Computed values

## wurtzite gallium nitride (space group P6<sub>3</sub>mc), -0.75% biaxial strain in the (0001) plane
GGA-PBEsol results
(0001) out-of-plane strain: 0.358 %